{"compound": "24R-carborundum", "system": "Cl substitutional on C (site 3 of 8), Cl doping level: 12.5%", "method": "DFT-HSE06", "theoretical gap between the highest occupied and lowest unoccupied levels [eV]": 0.000}
{"compound": "Hf3S3Se2Te", "space_group": "Cm", "method": "HSE06+D3", "theoretical band gap Eg [eV]": 0.6}
{"compound": "Ru2Rh2NiAl5", "space_group": "P4mm", "system": "(110) surface, 6.3 Å film", "method": "GAM", "remark": "doubtful: it includes the strain energy of another functional's geometry", "surface energy γ [J/m^2]": 2.5}
{"compound": "RbAmCO5", "space_group": "P63/mmc", "system": "neutral O vacancy defect (4-fold site), 48-site supercell", "method": "DFT-HSE06", "remark": "doubtful", "DOS within ~0.4 eV of EF [states/eV per atom]": 0.008}